{"compound": "NH4AsO2", "space_group": "P21/c", "method": "r2SCAN+rVV10", "dNN(N–H) [Å]": 1.04, "dNN(H–O) [Å]": 1.70, "dNN(As–O) [Å]": 1.73}
{"compound": "SrTiNiP2", "space_group": "I-4m2", "method": "DFT-r2SCAN", "dNN(Ni–P) [Å]": 2.37, "dNN(Ti–P) [Å]": 2.37, "dNN(Sr–P) [Å]": 3.26}